Computed values

Calculations on an O vacancy (charge +1; the missing O was bonded to 2 In and 2 Zn; nearest metals Zn at 1.9 Å, In at 2.1 Å, In at 2.4 Å, Ga at 3.0 Å and Zn at 3.4 Å) in InGaZnO4 (amorphous) with LAK on r2SCAN geometries (remark: not checked against measurements; a learned potential made the glass; it may ionize in a larger cell; this form is never the stable one in HSE06) yield a standard deviation of the full EPR spectrum due to In, Ga and H hyperfine splittings of 185.7 mT, a standard deviation of the full EPR spectrum due to In, Ga and H hyperfine splittings excluding the largest-contributing nucleus of 17.6 mT and a spin delocalization (participation ratio, fraction of the ~170-atom cell) of 0.060.